Simulation summary

the gas-phase dissociative ionization e⁻ + Ni(CO)2(PMe3) → Ni(CO)(PMe3)⁺ + CO + 2 e⁻ was studied in ωB97M-V//ωB97X-D3(BJ) (remark: not checked against measurements; far from the other functionals; the double hybrid and the other functionals disagree), where its thermochemical threshold Eth(0 K) equals 7.24 eV.
Within DFT-PBEsol, interstitial Si in Rh2Si [Pnma] (remark: the same calculation in r2SCAN missed its lab check on diffusion in compounds) is found to have a Q∥c (formation plus migration), stoichiometric crystal at 300 °C of 5.02 eV.
Within PBEsol on r2SCAN+rVV10 geometries, a free-standing (001) slab of monoclinic (P21/c) HfO2 with 6 cation layers (2×1 cell, bare, doped with 1 La for Hf and 1 interstitial H per 53 Å² cell, dopants in the second cation layer) (remark: the same calculation in r2SCAN+rVV10 missed its lab check; includes a lasting rearrangement of the host; includes a move of the H to the surface) is found to have a segregation energy E_seg relative to the centre of the film (negative if favourable) of -0.753 eV per La.
An O atom (neighbours Ga at 1.83 Å (which has 4 O), Zn at 1.92 Å (4 O), In at 2.28 Å (6 O)) in amorphous 1:1:4 indium-gallium-zinc oxide (defect-free cell from quench 2, reconstructed into a lower-energy geometry, 1 eV spectral smearing, energy scale anchored to the experimental peak of ZnO) was studied in LAK with a full core hole on r2SCAN geometries (remark: such values missed their lab check; a learned potential made the glass), where its leading-edge position of the O K-edge XAS at σ_abs = 0.25 Mb equals 531.72 eV, its center of gravity of the O K-edge absorption from 528 to 548 eV equals 538.51 eV, its oxygen K-edge absorption peak energy (1st of 3 peaks) equals 534.0 eV, its position of the 2nd of 3 oxygen K-edge absorption peaks equals 536.0 eV and its O K-edge absorption peak energy (3rd of 3 peaks) equals 543.9 eV.
Within transition-state theory on ωB97M(2)//PBE0-D3(BJ), the gas-phase reaction Y(iPr)3 → YH(iPr)2 + propene (remark: not checked against measurements; the saddle lies below the separated products) is found to have a decadic logarithm of k∞ in s⁻¹ at a temperature of 200 °C of 5.6, a decadic logarithm of k∞ in s⁻¹ at a temperature of 300 °C of 6.8 and a decadic logarithm of k∞ in s⁻¹ at a temperature of 400 °C of 7.7.
Within rev-vdW-DF2, the dissociation of adsorbed CO2 into adsorbed CO and O on the Al/Sc-terminated Al3Sc(111) surface (remark: not checked against measurements) is found to have a reaction energy with each species adsorbed separately of -1.36 eV.
the transition state of the gas-phase reaction HfCpCl3 + SiF(OSiH3)3 → HfCl3F + Si(OSiH3)3(cyclo[CHCHCHCHCH]) (singlet path; second reactant: a molecular model of a fluoride; surface modeled: silica) was studied in ωB97X-D3(BJ), where its imaginary frequency magnitude equals 146 cm⁻¹ and its sum of Hirshfeld charges on the atoms of the first reactant equals 0.10 e.
Within DFT-PBEsol, a single Ru adatom on Cu(100) with a quarter monolayer of N (remark: the same calculation in r2SCAN+rVV10 missed its lab check on metal adatoms; the added element's arrangement is assumed) is found to have an Ead, free-atom reference (negative for exothermic adsorption) of -5.580 eV.
Vacancy-mediated Co diffusion in RuTi [Pm-3m, no. 221] (Ru-site substitutional–vacancy pair, vacancy also on the Ru site) was studied in DFT-r2SCAN (remark: not checked against measurements), where its Eb(solute–vacancy), with Eb > 0 for attraction equals -0.01 eV.
Within ωB97M-V//ωB97X-D3(BJ), the gas-phase dissociative ionization e⁻ + TiF4(NMe3) → TiF3(NMe3)⁺ + F + 2 e⁻ (remark: not checked against measurements) is found to have a thermochemical threshold Eth(0 K) of 12.07 eV.
MoCoB [Pnma, no. 62] (after r2SCAN structural relaxation, unit cell with b < a < c) was studied in LAK + Boltzmann transport with a constant mean free path (remark: the same calculation in r2SCAN missed its lab check), where its effective carrier density derived from the magnitude of the averaged Hall coefficient at 295 K equals 2.82 ×10²² cm⁻³ and its ratio of Hall mobility to mean free path (in nm) at 295 K equals 0.618 cm² V⁻¹ s⁻¹.
Within PBE0-D3(BJ)/SMD//B3LYP-D4, HO2⁻-mediated Ge–Ge bond oxidation of the Ge model cluster GeH(GeH3)2–GeH3 in water (oxidation by a one-step mechanism, 1 mol dm⁻³ etchant, 3 explicit water molecules added) (remark: this method missed its lab check; ωB97M-V's barriers for Ge and SiGe are far above those from measured etch rates) is found to have a ΔG‡ at 25 °C (maximum rise in G from the reactants or any prior minimum) of 109.8 kJ/mol and a log₁₀(k_TST/s⁻¹) per bond (25 °C, [etchant] = 1 M) of -6.4.
Within LAK on r2SCAN geometries, a Zn atom (bonded to 5 O; to 4 O without the defect; 2.55 Å from the defect) at interstitial H (charge -1; as a hydroxyl; nearest metals Zn at 2.2 Å, Ga at 2.3 Å, Zn at 2.5 Å, Zn at 2.6 Å and Zn at 2.7 Å) in amorphous Ga-Zn oxide (Ga:Zn = 1:5) (remark: such values missed their lab check; a learned potential made the glass; metals trap two of the electrons, and in HSE06 such forms are almost never as stable as charge +1; includes a lasting rearrangement of the glass) is found to have a C_Q(⁶⁷Zn) of 23.3 MHz.
Within r2SCAN-D4//ωB97X-D3(BJ), the gas-phase dissociative ionization e⁻ + SiH3CH2SiH2Me → SiH3CH2SiH2⁺ (rearranged) + CH3 + 2 e⁻ (parent molecule: 1,3-disilabutane) (remark: not checked against measurements) is found to have a thermochemical threshold Eth(0 K) of 10.19 eV.
Within r2SCAN+rVV10, Ce-substituted HfO2 with the tetragonal P42/nmc structure and an Ce cation fraction of 6.25% (epitaxially strained to the (111) plane of the polar phase at -1% biaxial strain, in its own lowest-energy orientation, single Hf30Ce2O64 SQS) (remark: not checked against measurements; the tetragonal cell is distorted, and is tetragonal only on average) is found to have an average high-frequency dielectric constant ε∞ of 4.68.
Within DFT-r2SCAN, phosphorus replacing rhodium at the intrinsic stacking fault on the (111) plane in elemental rhodium [Fm-3m, no. 225] (remark: this method missed its lab check; a lower structure may be missing) is found to have a change in fault energy per 1% of sites, estimated for a dilute random solid solution of -10.3 mJ/m².